- V2CuGa (P21/m), (010) surface, 6.2 Å film: DFT-HSE06 calculated band gap 0.0 eV
- MoTaSe4 (Pmma, no. 51), ultrathin sheet, 4 layers thick: vdW-DF2 calculated band gap 0.0 eV
- ZnTe(11-20) surface (P6_422, no. 181), t_film = 5.0 Å: DFT-HSE06 calculated band gap 1.9 eV [lab value: bulk ZnTe (zinc blende, F-43m): band gap = 2.25 eV]
- Ca2PtAu (Amm2), (010) surface, 5.8 Å film: DFT-PBEsol calculated band gap 0.0 eV
- Na3Ba3As2Bi, (10-10) slab, ≈7-Å-thick layer, indices in the ordered crystal's lattice basis: HISS calculated band gap 0.7 eV
- Mo2Ti (I4/mmm, no. 139): DFT-PBEsol calculated band gap 0.0 eV
- Al2Ni2CoTi, (010) slab, approximately 12 Å thick, indexed in the ordered unit cell, with Ge on the outermost Al sites: DFT-PBEsol calculated band gap 0.0 eV
- ZnNbTi2(100) surface (I4/mmm, no. 139), t_film = 7.9 Å: DFT-r2SCAN calculated band gap 0.0 eV